First-principles data

Formula	Symmetry	Case	Theory	Remark	Result
La-doped anatase TiO₂ with 1 La on the Ti sublattice and 1 H at interstitial sites per 8 f.u.	-	most stable configuration found, cell and ions fully relaxed, P1 symmetry, ideal anatase axes (a ≤ b), single-domain response at fixed strain, T = 0 K	r²SCAN+rVV10 with PBEsol's Born charges and ε∞	this method missed its lab check; the cell is polar, so this may be a frozen ferroelectric's response	lowest principal static k-value 25.9; middle eigenvalue of the static dielectric tensor 34.5; ε_static (largest eigenvalue) 52.8
α-quartz SiO₂	P3₂21	substitutional Cu impurity at the Si site (Cu(Si)), most favourable atomic arrangement for each defect charge	DFT-HSE06	the supercell may bias an open shell's anisotropy; not checked against measurements	strain derivative of the formation energy in charge state 0 under tensile biaxial strain in the (001) plane -4 meV/%; minimum ∂E_form/∂ε over orientations, uniaxial tension along [100] with lateral relaxation, charge state 0 -5 meV/%; strain derivative of the defect formation energy for uniaxial stress along [100] (tensile strain positive), charge state 0, maximum over defect orientations 0 meV/%
adlayer of atomic Si on Si-terminated tetragonal WSi2(112)	-	simulation cell of 1.24 nm² in the surface plane	optB88-vdW//rev-vdW-DF2	not checked against measurements; at best metastable in rev-vdW-DF2	mean energy of formation per adsorbate from SiH₄(g) and H₂(g) at 19.3 per nm² 0.29 eV
Hf1 O2	Pca2₁	substitutional Mn impurity at the Hf site (Mn(Hf)), under the most favourable growth conditions for the dopant, Δμ_Mn = -2.88 eV and Δμ_Hf = -8.03 eV relative to the elemental phases	r²SCAN with HSE06 band edges	a lower state may be missing; not checked against measurements	E_form at the VBM (q = +3) 0.72 eV
amorphous In-Ga mixed oxide with a molar In-to-Ga ratio of 1:2	-	Ga atom (bonded to 4 O and 1 H; to 4 O without the defect; 1.94 Å from the defect) at interstitial H (charge -1; as H on metal; nearest metals In at 1.8 Å, Ga at 1.9 Å, Ga at 3.2 Å, In at 3.3 Å and Ga at 3.7 Å)	DFT-r2SCAN	not checked against measurements; a learned potential made the glass; usually not the lowest form at this charge; without the cell's charged background, about 0.2 eV higher per unit of positive charge; with the core hole its sign may differ	initial-state Ga 1s core-level shift (CLS) from the mean Ga binding energy in the defect-free film -0.21 eV; defect-induced initial-state shift in the Ga 1s binding energy of the same atom -0.05 eV
InP (F-43m) with Se on 3.12% of the P sites (6.1×10²⁰ cm⁻³)	-	periodic array of neutral dopants, at the undoped r2SCAN+rVV10 lattice, no spin-orbit coupling	HSE06 on r²SCAN geometries	not checked against measurements; the sampled k-points may miss some valleys	Fermi level referenced to the CBM in the charged, jellium-compensated undoped cell with as many conduction electrons 0.990 eV
(111) surface of iridium with 25% of its fcc hollows occupied by oxygen in a 2×2 superstructure	-	C atom (in C2H5; bonded to 3 H and C; one of 2 alike) of reacted GaEt3 (split into C2H5Ga (on Ir and O), C2H5 (on O) and C2H5 (on Ir)), surface concentration Γ = 0.98 nm⁻²	PBEsol ΔSCF on r²SCAN+rVV10 geometries	not checked against measurements; other products may be lower	C 1s binding energy plus adsorbate-free surface work function, minus the 1s binding energy of C bonded to 3 H and C in gaseous triethylgallium -1.09 eV
H/Si(100)-(2×1) at one H per dimer atom	-	reaction SiH3Me → SiH2Me* + H* (opening one of the surface's Si-Si bonds; SiH3Me = methylsilane), lateral cell area: 1.18 nm²	r²SCAN+rVV10	this method missed its lab check on barriers	activation barrier from the adsorbed state 2.28 eV; ΔE_TS (vs. separated reactants) 2.04 eV
isolated neutral P–Lu diatomic system	-	lowest electronic state found, head-on collision, vs. center-of-mass energy	scalar-relativistic LDA	not checked against measurements	r_min at 1 eV 1.738 Å; r_min at 3 eV 1.670 Å; r_min at 10 eV 1.510 Å; r_min at 30 eV 1.288 Å; r_min at 100 eV 1.032 Å; r_min at 300 eV 0.795 Å
SiFI on the Ni/Si-terminated NiSi(010) surface (b < a < c setting)	-	-	rev-vdW-DF2	this method missed its lab check; some starts fell apart, so it may be short-lived	formation energy relative to HF(g), SiH₄(g), HI(g) and H₂(g) -3.32 eV
dissociation of adsorbed CFO into adsorbed CF and O on Co(0001)	-	-	RPBE//rev-vdW-DF2	-	transition-state energy relative to the adsorbed reactant 1.16 eV
the aqueous conversion of [Ti(C6H5O7)(OH)3]²⁻ (distorted octahedral, singlet, ligand bound by 1 alcohol O and 2 carboxyl O, protonated at carboxyl O) to [Ti(C6H5O7)(OH)3]²⁻ (octahedral, singlet, ligand bound by 1 alcohol OH and 2 carboxyl O, protonated at coordinated alcohol O)	-	ligand, in any protonation state: citrate	ωB97M-V/SMD//B3LYP-D4 with no outer waters	not checked against measurements	standard ΔG at 25 °C 4.3 kJ/mol
N on O's site in amorphous In-Ga-Zn oxide (In:Ga:Zn = 5:1:3)	-	at an O site originally bonded to Zn at 1.99 Å, In at 2.05 Å, In at 2.09 Å	DFT-r2SCAN	a learned potential made the glass; not checked against measurements, and a related check on crystals missed; a single hole may be bound too weakly; one site in one model; in a larger cell the conduction band may take its electrons	effective electron correlation energy (U) 1.35 eV
CpH adsorbed on Rh(211)	-	-	optB88-vdW//rev-vdW-DF2	the same calculation in rev-vdW-DF2 missed its lab check	adsorption energy, with more negative values meaning stronger binding -2.72 eV; formation energy relative to CH₄(g) and H₂(g) 3.26 eV
pristine W(110)	-	reaction BuNH2 → C4H10N* + H* (by N-H scission; BuNH2 = butylamine), lateral cell area: 1.13 nm²	r²SCAN+rVV10	this method missed its lab check on barriers	activation barrier from the adsorbed state 0.95 eV; ΔE_TS (vs. separated reactants) -0.85 eV
In2 Ir1 La1	Cmcm	at the r2SCAN equilibrium geometry, lattice constants ordered a < c < b	DFT-PBEsol	-	average Fermi velocity 5.23 ×10⁵ m/s
organosilicate glass (SiCOH) with two methyl groups to three Si (modelled as Si27C18O45H54)	-	one triplet O2 molecule, at one cell's lowest site, centred 2.82 Å from the nearest atom of the undisturbed glass, closest contact O to H 2.61 Å	r²SCAN on r²SCAN+rVV10 geometries	not checked against measurements; the glass is a bond-switching model; the search can miss sites where the gas takes an electron or reacts	incorporation energy relative to the isolated gas species (negative if bound) -0.09 eV
amorphous In-Ga oxide (In:Ga = 3:1)	-	Ga atom (bonded to 5 O at 1.84 to 2.13 Å), defect-free, quenched sample 2	r²SCAN with semicore states	such values missed their lab check; a learned potential made the glass	⁷¹Ga quadrupolar coupling constant C_Q -15.6 MHz
free-standing (001) slab of tetragonal (P42/nmc) Hf₀.₅Zr₀.₅O₂ with 4 cation layers	-	indices based on a 3.6 × 3.6 × 5.2 Å unit cell, alternating Hf/Zr layers, 2 substitution(s) of 2 F for one O per 26 Å² on each side	one-shot HSE06 on r²SCAN+rVV10 orbitals and geometries	not checked against measurements; the film left that phase as it relaxed, and what it became depends on the search	excess energy normalised to surface area, averaged over both sides, taking the crystal and free HF and H₂O at 0 K as zero -1.250 J/m^2; relative energy (references: monoclinic P21/c bulk, free HF and free H₂O, 0 K) -374.5 meV per cation; E(products) − E(reactants) per O replaced by 2 F when the clean slab reacts with HF and liberates H₂O -2.025 eV
Si dangling bond (backed by three Si) near the interface of HfO2/SiO2 on Si(001) (model 2)	-	0.6 Å into the silicon from its lower (001) interface with SiO₂ (interface 4)	TASK	one site in one model; one charge is only metastable; the same calculation in HSE06 failed its lab check	E_t − E_v (+1/0), Si -0.40 eV
tungstenite (WS₂)	P6₃/mmc	substitutional N impurity at the S site adjacent to a substitutional Cl impurity at the S site (N(S)–Cl(S)), 2H polytype, at the measured lattice, charge 0, C3v symmetry, local vibrational mode: the highest of 3, 2-fold degenerate	DFT-r2SCAN	-	harmonic wavenumber 628 cm-1; harmonic vibrational wavenumber (fewer displacements, as in the comparison of functionals) 631 cm-1; harmonic LVM frequency (defect nitrogen as ¹⁵N instead of ¹⁴N) 608 cm-1
hydrogenated amorphous silicon carbonitride (a-SiCN:H, 21 at.% H, Si₄₆N₃₂C₂₆H₂₈ cell)	-	one H2 molecule, at the bottleneck of a single glass model, ring made of 9 Si, 4 C and 5 N, centered 1.55 Å from the nearest atom of the undeformed glass, closest gas–glass pair H–H at 1.71 Å	r²SCAN+rVV10	not checked against measurements; the glass is a bond-switching model; for the intact gas, which may also react with the glass	activation energy of permeability (peak of the lowest-barrier path across the glass, gas-phase reference) 0.86 eV; migration energy E_m (deepest site to the peak of the lowest-barrier path across the glass) 0.99 eV; zero-point energy (ZPE) correction to the energy barrier for permeation 0.14 eV
O4 Si1 Zr1	I4₁/amd	Si vacancy (V(Si)), charge -1, spin 1/2, about C1 symmetry, nucleus: Zr with 8 O at 2.10 to 2.28 Å, 3.1 Å from the atom with the most spin	DFT-HSE06	the state is in doubt; the isotropic part lacks core polarization	b(⁹¹Zr) (axial hf coupling, A∥ = a + 2b) -0.60 MHz
interstitial Pb atom in fluorinated silicate glass (SiOF) containing 7% F	-	in the 0 charge state, mean over the most stable site of each cell	DFT-r2SCAN	not checked against measurements; the glass is a bond-switching model	insertion energy relative to bulk Pb 2.57 eV; E_sol vs. isolated Pb atom -0.24 eV
gaseous Cr(PF3)3⁻	-	sextet, anion of: tris(trifluorophosphine)chromium	ωB97M-V//ωB97X-D3(BJ)	a ground state's spin is unsure	sextet-to-doublet electronic energy change 0.03 eV; relative electronic energy of the quartet state (sextet = 0) 0.17 eV
1,3-dimethylimidazol-2-ylidene adsorbed on Si0.5Ge0.5(100)-(2×1), with one H on each dimer atom	-	adsorbed as the whole molecule, 0.82 per square nanometre	rev-vdW-DF2//r²SCAN+rVV10	not checked against measurements; one random arrangement of the alloy; at best metastable, as a reacted form is lower in r2SCAN+rVV10; a bond of the surface opens	E_ad (negative values indicate attraction to the surface) -0.78 eV
amorphous In-Ga mixed oxide with a molar In-to-Ga ratio of 2:1	-	O atom (bonded to 2 In and 1 Ga; 3.54 Å from the defect) at an O vacancy (charge 0; the missing O was bonded to 1 In and 2 Ga; nearest metals Ga at 2.0 Å, In at 2.1 Å, Ga at 2.3 Å, In at 2.4 Å and In at 3.2 Å)	HSE06 on r²SCAN geometries	such values missed their lab check; a learned potential made the glass	C_Q(¹⁷O) 5.57 MHz
reaction AlH(EtCp)* → AlH* + (EtCp)* on Al/Ni-terminated NiAl(110)	-	-	harmonic transition-state theory on optB88-vdW//rev-vdW-DF2	the same calculation in rev-vdW-DF2 missed its lab check on barriers	log10 k_f(200 °C) in s⁻¹ -2.3; log10 k_f(300 °C) in s⁻¹ 0.4; log10 k_f(400 °C) in s⁻¹ 2.3; log10 of the reverse rate constant in s⁻¹ at 300 °C, per site at unit coverages 4.8
wurtzite AlN with Zn on 8.33% of the cation sites and Zr on 8.33% of the cation sites	-	(0001) film at -3% biaxial strain, one quasi-random Al40Zn4Zr4N48 cell	DFT (LDA)	not checked against measurements	v_L along c at constant D 10.11 km/s
SiHBr₂⁺ + Cl + 2e⁻ channel in electron ionization of gaseous SiHClBr₂	-	-	B2GP-PLYP-D3(BJ)//ωB97X-D3(BJ)	not checked against measurements	E_th (thermochemical, 0 K) 12.13 eV
gas-phase reaction SnCl3(NMe2) → SnHCl3 + MeN=CH2	-	-	ωB97M-V//PBE0-D3(BJ)	not checked against measurements	single-step enthalpy barrier at 298 K 246.2 kJ/mol; ΔG^‡ for one step at 298 K, 1 bar 246 kJ/mol; ΔG^‡ for one step at 500 K, 1 bar 246 kJ/mol; ΔG^‡ for one step at 700 K, 1 bar 246 kJ/mol
A-type La₂O₃	-	substitutional Zr impurity at the La site (Zr(La)), spin-polarized, total moment 0 μB at charge state +1 and 1 μB at charge state 0, not the lowest-energy structure but a metastable one at charge state +1	HSE06 + one-dimensional multiphonon theory	from an extrapolated curve; near or past the s-wave limit, so it only shows fast capture; such values missed their lab check badly, and real capture can be far faster	electron capture cross-section σ_n at 300 K via direct multiphonon emission, defect charge q = +1 before capture 3.3e-14 cm²; electron capture cross-section σ_n at 150 K via direct multiphonon emission, defect charge q = +1 before capture 3e-14 cm²; electron capture cross-section σ_n at 450 K via direct multiphonon emission, defect charge q = +1 before capture 3.4e-14 cm²; direct multiphonon rate coefficient for electron capture at T = 300 K into the defect with initial charge q = +1 3.8e-07 cm³/s; activation energy of the electron capture cross-section near 300 K, charge state +1 0.00 eV